First-principles data

According to DFT-HSE06, a Na-on-Al substitution (Na_{Al}) in AlN (charge -1, spin 1/2, about Cs symmetry, nucleus: Na with 4 N at 2.17 to 2.22 Å, part of the defect, 2.22 Å from the atom with the most spin) (remark: the isotropic part lacks core polarization) has a smallest-magnitude principal value of the ²³Na hyperfine tensor of 16.5 MHz, an A(²³Na) principal component of intermediate magnitude of -20.9 MHz and a principal ²³Na hyperfine coupling constant (largest in magnitude) of -20.9 MHz.